DFT results

According to DFT-HSE06, triclinic CsFePO4·6H2O in P1 has a calculated energy gap of 3.84 eV.
At the DFT-HSE06 level, Li4PdPtH4 in P4/mmm shows a calculated energy gap of 0.00 eV.
At the DFT-HSE06 level, orthorhombic Ce2SiO4Se in Pbcm shows a calculated energy gap of 3.45 eV.
At the DFT-HSE06 level, rhombohedral ordered GeTe0.875Se0.125 in R3m shows a calculated energy gap of 0.62 eV.